* outward diffusion of P at the Mo/Si-terminated tetragonal MoSi2(110) surface, 1.9 P atoms/nm², from its most stable site 2.15 to 4.3 Å deep to that on the surface: r2SCAN+rVV10 on rescaled rev-vdW-DF2 geometries (remark: not checked against measurements; metastable, as a structure with a displaced host atom lies over 1 eV lower; a lower route may have been missed; the saddle leads to a state with a displaced host atom; not the effective barrier, as the route passes a lower minimum that would trap the atom) energy of the saddle point relative to the starting site, without zero-point energy 0.06 eV
* α-quartz silica, Cu–C complex (Cuᵢ–C_O), charge +2, spin 1/2, about C1 symmetry, nucleus: Cu with 2 O at 1.86 to 1.89 Å and 1 C at 2.11 Å, part of the defect, 2.11 Å from the atom with the most spin: PBEsol on HSE06 geometries (remark: not checked against measurements; may be spin-contaminated) e²Qq/h for ⁶³Cu 62.1 MHz
* amorphous indium gallium oxide with an atomic In:Ga ratio of 1:5, O atom (bonded to 3 Ga at 1.86 to 1.99 Å), pristine, quenched model 3: r²SCAN (remark: such values missed their lab check; a learned potential made the glass) ¹⁷O QCC (C_Q) 5.36 MHz, η (EFG) 0.39
* amorphous In-Ga-Zn oxide (In:Ga:Zn = 4:1:1), In atom (bonded to 6 O at 2.11 to 2.47 Å), defect-free, quenched sample 7: r²SCAN (remark: such values missed their lab check, which had only other elements; a learned potential made the glass) C_Q(¹¹⁵In) 170 MHz, η (EFG) 0.77
* titanium monosilicide in Pnma, vacancy-mediated Zn diffusion, on the Si site, paired with a V_Si, axes b < c < a, rich limits from the pure elements or spontaneous vacancy formation, competing phases ignored: r²SCAN (remark: this method missed its lab check; diffusion in real samples may be far faster) activation energy for diffusion including vacancy formation in the titanium-rich limit 4.26 eV, activation energy for diffusion including vacancy formation in the silicon-rich limit 5.87 eV
* Al₇GaN₈ in Cm, Se substituting for N, ordered alloy, 4b site with 3 Al and 1 Ga nearest neighbors at an average distance of 1.90 Å, chemical potentials set to those of the pure elements: HSE (remark: a lower state may be missing; not checked against measurements) formation energy with the Fermi level at midgap 3.45 eV, ground-state defect charge for E_F − E_V = E_g/2 1 e, E_f(q = +1, E_F = E_VBM) 0.84 eV, E_f(q = 0, E_F = E_VBM) 5.75 eV, E_f(q = -1, E_F = E_VBM) 10.94 eV
* the reaction SiH2OC(CH3)(CHC(CH3)(O))* → acac* + SiH2* on Ir(100), acac: acetylacetonate: rev-vdW-DF2 (remark: this method missed its lab check; the saddle is mainly another motion than the bond's breaking; further bonds break past the saddle) activation energy (E_a) relative to the adsorbed reactant state 0.22 eV
* non-crystalline In–Ga–Zn oxide with [In]:[Ga]:[Zn] = 1:4:1, Ga atom (bonded to 4 O at 1.85 to 1.93 Å), pristine, quenched model 8: HSE06 on r2SCAN geometries (remark: such values missed their lab check; a learned potential made the glass) C_Q (e²qQ/h) of ⁷¹Ga 14.6 MHz